Simulation summary

- Au₆S₃Se [P2]: r²SCAN+D4 calculated density 9.05 g/cm^3
- ErOBr [P4/nmm]: DFT (PBE) average volume per atom 22.9 A^3/atom
- hollandite-type MnO₂: r²SCANh calculated band-gap energy 2.61 eV; vs observed: band gap 1.3 eV (α)
- GaMgRh [P4/nmm]: DFT (PBEsol) average volume per atom 17.2 A^3/atom
- Ag₂CuF₆Na [Fm-3m]: r2SCAN meta-GGA calculated density 5.40 g/cm^3, cohesive energy (E_coh) 3.34 eV/atom
- LiMnNi₂O₄ [I4/mcm]: r²SCAN+U formation energy -1.64 eV/atom
- As₃K₂ [Fmmm]: r2SCAN meta-GGA net magnetic moment μ 0.00 μB/atom
- Cs₄CuO₃ [Cmcm]: r2SCAN meta-GGA calculated density 4.11 g/cm^3, decomposition energy (negative if stable) 166 meV atom⁻¹, cohesive energy (E_coh) 2.87 eV/atom, density of states at the Fermi level 0.19 per eV per atom
- Si2BrF7 [Cm]: rev-vdW-DF2 average volume per atom 19.4 A^3/atom
- CeCs₂I₆Li [Fm-3m]: r²SCAN+U (remark: the magnetic order is undecided) maximum local magnetic moment 1.03 μB, magnetization 0.03 T, FM stabilisation energy against the most favourable competing order 0.0 meV per magnetic atom
- NaSbSe₂ [Pc]: r²SCANh average volume per atom 28.3 A^3/atom
- Be₂MnNi₃ [P4/mmm]: r2SCAN meta-GGA average volume per atom 9.7 A^3/atom
- TlMnO(OH)3 [P-1]: r²SCAN+U+rVV10 maximum local magnetic moment 2.42 μB, magnetization 0.00 T, FM stabilisation energy against the most favourable competing order -80.6 meV per magnetic atom
- BiO₈RbW₂ [P-3m1]: HSE06 hybrid DFT calculated Eg^dir 5.24 eV, calculated density 5.14 g/cm^3, decomposition energy (negative if stable) 12 meV atom⁻¹
- AlC₂InTh₆ [Fm-3m]: r2SCAN meta-GGA calculated density 9.92 g/cm^3, decomposition energy (negative if stable) 28 meV atom⁻¹, cohesive energy (E_coh) 6.02 eV/atom, density of states at the Fermi level 0.76 per eV per atom
- F₇Fe₂Rb [Cm]: r²SCAN+U formation energy -2.43 eV/atom
- BEuO₃ [P2₁2₁2₁]: r2SCAN meta-GGA maximum local magnetic moment 5.99 μB, magnetization 1.30 T, FM stabilisation energy against the most favourable competing order 5 meV per magnetic atom
- NbO₁₀OsP₂ [P-1]: r2SCAN meta-GGA calculated band-gap energy 1.15 eV
- Pt₂VZn [I4/mmm]: r2SCAN meta-GGA bulk modulus B 200 GPa
- CuLi₂P [P6₃/mmc]: DFT (PBE) net magnetic moment μ 0.00 μB/atom
- AlCs₃S₃ [C2/m]: r2SCAN meta-GGA formation energy -1.50 eV/atom
- Ga3Al2As5 [Imm2]: r2SCAN meta-GGA average volume per atom 22.8 A^3/atom
- O₆RuSr₃ [P2₁/c]: r2SCAN meta-GGA calculated density 5.25 g/cm^3, decomposition energy (negative if stable) 25 meV atom⁻¹, cohesive energy (E_coh) 5.20 eV/atom, density of states at the Fermi level 0.37 per eV per atom
- SiU [Pnma]: r2SCAN meta-GGA maximum local magnetic moment 2.56 μB, magnetization 0.90 T, Fermi-level spin polarization magnitude 45 %, FM stabilisation energy against the most favourable competing order 12 meV per magnetic atom